Calculated properties

transition-state theory on rev-vdW-DF2//r2SCAN+rVV10 run on clean Al(111), reaction NH3 → NH2* + H* (dissociative adsorption), 1.10 nm² surface cell (remark: r2SCAN+rVV10 missed its lab check on barriers) finished: log10 of the rate of crossing the barrier in s⁻¹ (from the gas at 1 Torr, per free site, 100 °C) = -2.6, log10 of the rate of crossing the barrier in s⁻¹ (from the gas at 1 Torr, per free site, 200 °C) = -1.5, log10 of the rate of crossing the barrier in s⁻¹ (from the gas at 1 Torr, per free site, 300 °C) = -0.7, log10 of the rate of crossing the barrier in s⁻¹ (from the gas at 1 Torr, per free site, 400 °C) = -0.1, log10 of the rate constant of crossing the barrier in s⁻¹ (from the adsorbed state, 100 °C) = -1.3, log10 of the rate constant of crossing the barrier in s⁻¹ (from the adsorbed state, 200 °C) = 1.6
ωB97M-V//ωB97X-D3(BJ) run on the gas-phase ligand exchange WH2Br3 + AlH3 → WH3Br2 + AlH2Br (remark: not checked against measurements; strong spin-orbit coupling is left out) finished: reaction enthalpy at 298 K = -50.1 kJ/mol, Gibbs energy of reaction at 100 °C and 1 bar = -54.8 kJ/mol, Gibbs energy of reaction at 200 °C and 1 bar = -56.7 kJ/mol, Gibbs energy of reaction at 300 °C and 1 bar = -58.8 kJ/mol, Gibbs energy of reaction at 400 °C and 1 bar = -60.9 kJ/mol
optB88-vdW//rev-vdW-DF2 run on the reaction ZrCp2Cl2* + AlCl3* → ZrCp2Cl* + AlCl4* on Al-terminated D023-ZrAl3(110) (remark: this method puts whole depositions too far uphill) finished: reaction energy (each species adsorbed separately) = -0.07 eV
RPBE on r2SCAN geometries run on W-site B in amorphous Ta₄₀W₃₅Si₂₅, averaged over sites (remark: not checked against measurements; a learned potential made the glass; only 2 sites gave a value) finished: substitution energy (against bulk B and bulk W) = 0.38 eV
r2SCAN on HSE06 geometries run on o-HfO₂ in Pca2₁, #29, (C_O + Sc_Hf) complex, charge 0, spin 1/2, on the O site with 3 Hf at a mean 2.10 Å, about C1 symmetry, nucleus: C with 1 O at 1.42 Å, 1 Sc at 2.21 Å and 3 Hf at 2.21 to 2.75 Å, part of the defect and with the most spin (remark: this charge is never the stable one; the electron may be partly the host's own) finished: net spin on the atom (in its Voronoi cell) = 0.615 electrons
r2SCAN+rVV10 run on a shorted capacitor of tetragonal (P4mm) BaTiO3 (001) between Pt(001) electrodes, 17 cation planes thick, ending in TiO2, fcc Pt strained to fit the film, abrupt single-domain model, with Hf in place of all the outermost cations at its top interface, polarized toward the top interface (remark: not checked against measurements) finished: out-of-plane zero-field polarization of the structure in the film's middle = 35.7 μC/cm², electric displacement field in the film's middle = 36.1 μC/cm², out-of-plane strain in the film's middle (relative to the bulk at the same in-plane lattice) = 0.1 %, mean out-of-plane polar cation-anion offset in the bulk = 0.14 Å
HISS run on near-interface Ga vacancy, HfO₂ on (0001) GaN, in GaN, 6.1 Å from interface 1 (GaN (0001), Ga face, against HfO₂), 4 N neighbours (remark: one site in one model; the defect moves or rebonds away from this site; the same calculation in HSE06 missed its lab check) finished: effective correlation energy U (charge +3) = 0.68 eV
DFT (r2SCAN) run on a-InZnO (In:Zn = 2:1), Zn atom (bonded to 4 O; 2.37 Å from the defect) at interstitial H (charge -1; as a hydroxyl; nearest metals Zn at 2.4 Å, In at 2.6 Å, In at 2.7 Å, Zn at 2.8 Å and In at 2.9 Å) (remark: not checked against measurements; a learned potential made the glass; it may ionize in a larger cell; metals trap two of the electrons, and in HSE06 such forms are almost never as stable as charge +1; includes a lasting rearrangement of the glass; without the cell's charged background, about 0.2 eV higher per unit of positive charge; with the core hole its sign may differ) finished: initial-state Zn 1s binding-energy shift (relative to its element's mean in the defect-free film) = -0.17 eV, initial-state Zn 1s binding-energy shift (relative to the same atom without the defect) = 0.29 eV
DFT (r2SCAN) run on amorphous In-Ga oxide (In:Ga = 1:5), O atom (bonded to 3 Ga; 3.13 Å from the defect) at an O vacancy holding one H (charge -1; as H on metal; the missing O was bonded to 3 Ga; nearest metals Ga at 1.8 Å, Ga at 1.8 Å, Ga at 2.6 Å, Ga at 3.4 Å and Ga at 3.5 Å) (remark: such values missed their lab check; a learned potential made the glass; metals trap two of the electrons, and in HSE06 such forms are almost never as stable as charge +1; includes a lasting rearrangement of the glass) finished: quadrupole coupling C_Q of ¹⁷O = 6.31 MHz, field-gradient asymmetry η = 0.12
ωB97X-D3(BJ) run on gaseous Si(OMe)3(dmae)⁺, doublet, cation of: (2-dimethylaminoethoxy)trimethoxysilane finished: Hirshfeld charge on the Si atom = 0.56 e, least positive Hirshfeld charge on one methoxo ligand = -0.10 e, most positive Hirshfeld charge on one methoxo ligand = -0.09 e, Hirshfeld charge on the 2-dimethylaminoethoxo ligand = 0.71 e, Hirshfeld spin population on the Si atom = 0.00, Hirshfeld spin population on each methoxo ligand = 0
RPBE//r2SCAN+rVV10 run on hydroxylated cubic bixbyite Y₂O₃(111) (initial bridging OH density 3.1 nm⁻²) at an adsorbed HCl coverage of 3.1 nm⁻², removal of one surface atom as H2O(g), 1.94 nm² surface cell (remark: not checked against measurements; a rebuilt layer, which a real surface needn't reach; an upper bound) finished: removal energy (at the easiest site found, with any ligands taken from the surface) = 0.42 eV
PW6B95-D3(BJ)//ωB97X-D3(BJ) run on gas-phase reaction TaHCl₄ + H₂ → TaH₂Cl₃ + HCl (remark: the same calculation in ωB97M-V missed its lab check on activation energies; the saddle lies below the separated products) finished: activation enthalpy at 298 K (from separated reactants, singlet path) = 136.9 kJ/mol
RPBE run on Co diffusion along the Σ13 (320)[001] symmetric tilt grain boundary in fcc Cu (remark: the same calculation in r2SCAN missed its lab check) finished: energy of the substitutional Co above the most stable state of Co there = 0.00 eV, energy of the pair of substitutional Co and a vacancy on Cu sites above the most stable state of Co there = 0.17 eV, energy of the Co interstitial or interstitialcy above the most stable state of Co there = 0.23 eV
LAK on r2SCAN geometries run on amorphous 3:2:1 indium-gallium-zinc oxide, O atom (bonded to 2 In and 1 Ga; 2.87 Å from the defect) at an O vacancy holding two H (charge +2; as one H on metal and a hydroxyl; the missing O was bonded to 2 In, 1 Ga and 1 Zn; nearest metals Zn at 1.8 Å, Ga at 1.9 Å, In at 2.8 Å, In at 2.8 Å and In at 3.2 Å) (remark: such values missed their lab check; a learned potential made the glass) finished: quadrupole coupling C_Q of ¹⁷O = 3.22 MHz
r2SCAN with a full core hole run on amorphous form of In₂O₃, O atom (of those within 4 Å) whose 1s level changes most at an O vacancy (charge 0) (remark: such values missed their lab check; a learned potential made the glass; most sites may ionize in a larger cell; some sites aren't minima in HSE06; some sites include a lasting rearrangement of the glass) finished: onset of the O K-edge absorption (where the cross-section reaches 0.25 Mb, with 1 eV broadening, calibrated to ZnO's measured peak, mean over 21 sites) = 531.09 eV, onset of the O K-edge absorption (where the cross-section reaches 0.25 Mb, with 1 eV broadening, calibrated to ZnO's measured peak, lowest of 21 sites) = 530.33 eV, onset of the O K-edge absorption (where the cross-section reaches 0.25 Mb, with 1 eV broadening, calibrated to ZnO's measured peak, highest of 21 sites) = 531.53 eV, scatter (1σ) of the onset of the O K-edge absorption (over 21 sites) = 0.31 eV, onset of the O K-edge absorption (where the cross-section reaches 0.25 Mb, with 1 eV broadening, calibrated to ZnO's measured peak, mean over the 8 sites where it's bonded to 3 In) = 530.95 eV, onset of the O K-edge absorption (where the cross-section reaches 0.25 Mb, with 1 eV broadening, calibrated to ZnO's measured peak, mean over the 13 sites where it's bonded to 4 In) = 531.18 eV
DFT-PBEsol run on FE o-phase ZrO₂ (Pca2_1) containing clusters of adjacent substitutional Al atoms (12.5% of cations) and compensating O vacancies (3.12% of O sites), 0 GPa, relaxed Zr₂₈Al₄O₆₂ supercell, single domain, 1-axis on the long axis, 3-axis on the polarization vector as defined from cubic fluorite (remark: not checked against measurements) finished: elastic constant C11 = 270 GPa, elastic constant C22 = 332 GPa, elastic constant C33 = 339 GPa, elastic constant C23 = 98 GPa, elastic constant C13 = 72 GPa, elastic constant C12 = 101 GPa
DFT (r2SCAN) run on a-InGaO (In:Ga = 2:1), O atom (bonded to 3 In and 1 Ga; 3.97 Å from the defect) at an O vacancy (charge +2; the missing O was bonded to 4 In; nearest metals In at 2.2 Å, In at 2.4 Å, In at 2.6 Å, In at 2.7 Å and In at 3.5 Å) (remark: such values missed their lab check; a learned potential made the glass) finished: quadrupole coupling C_Q of ¹⁷O = -1.20 MHz, field-gradient asymmetry η = 0.42
RPBE//rev-vdW-DF2 run on SiH₃N(CH₃)₂_ad → N(CH₃)₂_ad + SiH₃_ad on Cl-precovered NbSi₂(10-12) (Si-term., 9.1 Cl_ad/nm²), surface cell area 1.53 nm² (remark: the layer has a lower arrangement that the search missed; the surface itself rearranges; the layer rearranges into a higher form than its reference, and a lower one may exist; the search may have missed a lower arrangement of the layer; may include a further rebuilding of the surface) finished: energy of the transition state relative to the gas-phase reactant = 2.41 eV
DD-r2SCAN run on monoclinic Ga₂O₃, (Mg_Ga + Zn_Ga) complex, ground-state configuration in each charge state (remark: the spin is unsure; not checked against measurements) finished: transition level above valence band (0/-1) = 1.70 eV, pressure coefficient of the transition level's height above the valence band (0/-1) = -10 meV/GPa, pressure coefficient of the transition level's depth below the conduction band (0/-1) = 55 meV/GPa
r2SCAN on HSE06 geometries run on orthorhombic Si₂N₂O in Cmc2₁, #36, Sc_Si, charge 0, spin 1/2, about C1 symmetry, nucleus: Si with 1 O at 1.62 Å and 3 N at 1.71 to 1.75 Å, 1.75 Å from the atom with the most spin (remark: the isotropic part lacks core polarization) finished: isotropic ²⁹Si hyperfine coupling a = 25.9 MHz, axial ²⁹Si hyperfine coupling b (A∥ = a + 2b) = 0.19 MHz
rev-vdW-DF2 run on saturated AlN(10-10) with one Al–OH bond per topmost Al and one N–H bond per topmost N, band of the O-H stretch of weakly hydrogen-bonded OH bonded to Al (one mode per cell) at the reacting site after the step O-H* + SiMe3(NMe2) → O-SiMe3* + HNMe2, cell area 0.9 nm² (remark: not checked against measurements; the product may have lower forms) finished: infrared intensity (per cell, field normal to the surface) = 61 km/mol
PBE0-D3(BJ)//ωB97X-D3(BJ) run on pre-reaction complex of the gas-phase ligand exchange MoO₂(CH₃)Cl + Al(CH₃)₃ → MoO₂(CH₃)₂ + Al(CH₃)₂Cl, in the singlet electronic state (remark: not checked against measurements) finished: enthalpy at 298 K relative to the separated reactants = -81.7 kJ/mol
a mean-field microkinetic model on r2SCAN+rVV10//rev-vdW-DF2 (worse than guessing on published processes) run on thermal ALD of MoSi2 on Si-terminated tetragonal MoSi2(112) from MoH2Cp2, then SiH4, doses: 10 Pa for 2 s then 100 Pa for 10 s, with 5 s purges (remark: this model missed its lab check; growth from the precursor alone may be false; the model has no sink for the precursor's carbon, so any that stays limits growth; saturation is unsure, as dense layers rebuild the surface; no growth of MoSi2; that may be false, as this functional puts deposition too far uphill) finished: net Mo growth per cycle (200 °C) = 0.00 atoms/nm², net Si growth per cycle (200 °C) = 0.00 atoms/nm²
B2GP-PLYP-D3(BJ)//ωB97X-D3(BJ) run on the gas-phase dissociative ionization e⁻ + SeCl(NHtBu) → SeCl + NHtBu⁺ (rearranged) + 2 e⁻ (remark: not checked against measurements) finished: thermochemical threshold energy at 0 K = 7.48 eV